DFT results

interstitial H near the interface of amorphous HfO2 on monolayer WSe2, 0.3 Å into the monolayer WSe2 from interface 1, bonded to 1 O at charge +1, bonded to 1 Hf at charge -1 / TASK (remark: one site in one model; a metastable level in HSE06; the same calculation in HSE06 missed its lab check) / E(0/-1) − E_v, 1L-WSe2 0.03 eV